crystal & symmetry & case & theory & remark & result \\
\hline
monoclinic ClLa & C2/m & - & DFT (LDA) & - & DOS within ~0.4 eV of E$_{F}$ 1.182 states/eV per atom \\
Ti5Re3 & P4/mmm & - & PET-MAD-S 1.6 (machine-learned potential) & - & G$_{H}$ 60.62 GPa; isotropic Young's modulus in the Voigt–Reuss–Hill (VRH) scheme 160.3 GPa; stiffness matrix element C11 265.0 GPa; stiffness matrix element C12 121.6 GPa; stiffness matrix element C13 100.6 GPa; stiffness matrix element C33 199.8 GPa \\
tetragonal Al$_{3}$CuSb$_{2}$Te$_{2}$ & P$\bar{4}$m2 & - & PET-OMAD-S (machine-learned potential) & - & bulk modulus 54 GPa \\
layered LiNbO$_{2}$ & - & - & DFT (r2SCAN) & without LO-TO splitting & highest phonon wavenumber at q = 0 (without LO–TO splitting) 715 cm-1 \\
tetragonal Bi$_{2}$ScTi$_{2}$Zr & I4mm & - & LAK & doubtful: it includes the strain energy of another functional's geometry & ΔH$_{f}$ -0.22 eV atom⁻¹ \\
tetragonal BaNi$_{4}$Si$_{4}$Sr$_{3}$ & I4mm & +1.5% (100) biaxial strain & hybrid DFT (HSE06) & - & DOS within ~0.4 eV of E$_{F}$ 0.525 states/eV per atom; E$_{strained}$ − E$_{unstrained}$ 2.314 meV atom⁻¹; mean in-plane stress (negative in compression) 0.927 GPa \\
RbTlO2 & R3m & - & DFT (PBEsol) & - & ΔH$_{f}$ -1.05 eV atom⁻¹ \\
rhombohedral B$_{6}$TaW$_{2}$ & R$\bar{3}$m & under uniaxial strain of -1% in the [11$\bar{2}$0] direction & mBEEF & - & theoretical band gap 0.00 eV \\
tetragonal AgAl$_{3}$Co$_{2}$ & P4/mmm & - & DFT (PBEsol) & - & bulk modulus 151 GPa \\
orthorhombic AsGa$_{4}$PSb$_{2}$ & Pmm2 & under uniaxial strain of -0.75% in the [010] direction & DFT (PBEsol) & - & E$_{strained}$ − E$_{unstrained}$ 0.304 meV atom⁻¹; uniaxial stress σ (positive in tension) -0.581 GPa \\
LiSrAs & P4/nmm & on the lattice of LiSrP & DFT (r2SCAN) & - & theoretical E$_{g}$^dir 1.045 eV \\
orthorhombic AgCsRbSb & Ama2 & -1.5% (001) biaxial strain & PET-OMAD-S (machine-learned potential) & - & E$_{strained}$ − E$_{unstrained}$ 2.065 meV atom⁻¹; mean in-plane stress (negative in compression) -0.590 GPa \\
trigonal Cd$_{3}$SeTe$_{5}$Zn$_{3}$ & P3m1 & ε = +3% along [0001], all other strain components zero & hybrid DFT (HSE06) & - & theoretical E$_{g}$^dir 1.039 eV; E$_{strained}$ − E$_{unstrained}$ 7.275 meV atom⁻¹; uniaxial stress σ (positive in tension) 2.445 GPa \\
monoclinic As$_{2}$W & C2/m & +2.4% (010) biaxial strain & DFT (r2SCAN) & - & DOS within ~0.2 eV of E$_{F}$ 0.391 states/eV per atom; E$_{strained}$ − E$_{unstrained}$ 20.11 meV atom⁻¹; mean in-plane stress (negative in compression) 7.341 GPa \\
tetragonal CuInTi$_{2}$ & P4/mmm & - & hybrid DFT (HSE06) & - & bulk modulus 114 GPa \\
rhombohedral AsIn$_{2}$N & R3m & constrained to the In$_{2}$NP lattice & r²SCAN+SOC & - & DOS within ~0.2 eV of E$_{F}$ 0.137 states/eV per atom \\